DFT results

the [Sc(C₆H₄O₂)(OH)(H₂O)₃] species in an aqueous medium (distorted octahedral, singlet, ligand bound by 2 phenolic O; ligand, in any protonation state: catecholate) was studied in ωB97M-V/SMD//B3LYP-D4 with no outer waters, where its Sc IAO atomic charge equals 1.37 e, its summed intrinsic-atomic-orbital charge over the catecholate ligand equals -1.31 e, its mean q_IAO per H₂O ligand equals 0.16 e, its partial charge on the hydroxide ligand from intrinsic atomic orbital analysis equals -0.55 e and its IAO charge on the most positive H equals 0.438 e.